Formula & Symmetry & Case & experiment & Theory & Result \\
\hline
CdZnGe2P4 & I-4 & - & - & PBEsol, with HSE06's band energies & product of the hole mobility and the 3/2 power of the relative DOS effective mass 140 cm² V⁻¹ s⁻¹; in-plane hole mobility (ab plane of a tetragonal, trigonal or hexagonal crystal) 270 cm² V⁻¹ s⁻¹ \\
half-Heusler MgNiSb & F-43m & - & - & r2SCAN & difference in reflectivity between polarization directions at a wavelength of 555 nm 0 points \\
Mn3Fe4V6O24 & P-1 & - & - & Meep, on r2SCAN+U+rVV10 with the gap of HSE06 & extinction ratio of the wire grid at 365 nm 3.5 dB; wire-grid polarizer transmittance at 365 nm 89 % \\
elemental sulfur (S) & P3221 & - & S (Fddd): cohesive energy = 277 kJ/mol, or 2.87 eV per atom (sublimation energy); S (cycloheptasulfur (S7)): density = 2.09 g/cm³ (single crystal, 193 K) & r2SCAN+rVV10 & ρ_calc 2.24 g/cm³; decomposition energy ΔEd (compound minus competing phases) 22 meV atom⁻¹; cohesive energy 3.03 eV per atom \\
CaGa2S4 & P21/c & - & - & r2SCAN & mean free path above which phonons carry half of the heat at 300 K (Boltzmann transport, r²SCAN) 27.9 nm; four-phonon (4ph) share of scattering among the phonons responsible for heat transport at 300 K from the Peierls–Boltzmann equation in r2SCAN 7.3 % \\
iron(II) diphosphate (Fe2P2O7) & P-1 & - & - & r2SCAN+U, with HSE06's ε∞ & static dielectric constant ε0 9.7 \\
Ba2Ru7O18(010) surface & P-1 & - & - & r2SCAN & surface energy per unit area 1.03 J/m^2 \\
CaS3 & Aea2 & - & - & HSE06 & calculated bandgap energy 1.84 eV \\
AgGaTeSe & I212121 & - & - & r2SCAN & magnetization M 0.00 Bohr magnetons per atom \\
Cu3SbSe4 & I-42m & - & - & r2SCAN+rVV10, with independent particles & 365 nm k value of the film 1.58; film refractive index at 365 nm 2.50 \\
PbTi2O5 & Pmmn & - & - & r2SCAN & LTC in the direction of easiest heat flow at 300 K from the phonon Boltzmann equation at the r2SCAN level 3.97 W/mK \\
δ-Ce11O20(01-3) surface & - & - & - & r2SCAN & vacuum work function 3.67 eV \\
TmPtSb & F-43m & - & - & optB86b-vdW & mean atomic volume 23.1 Å³ per atom \\
SrRh2P2(105) surface & I4/mmm & - & - & r2SCAN & surface energy per unit area 0.82 J/m^2 \\
Nb3Al2 & P4/mbm & - & - & G0W0@r2SCAN & G0W0 electron lifetime at 2 eV 8.6 fs; G0W0 electron inelastic scattering length at 2 eV 3.1 nm; G0W0 electron inelastic scattering length at 5 eV 0.8 nm; hot-hole lifetime at 2 eV (G0W0) 5.5 fs; inelastic scattering length of holes at 2 eV in the G0W0 approximation 1.23 nm \\
Ba2LaO3 & Immm & (010) surface & - & r2SCAN & surface energy per unit area 0.43 J/m^2 \\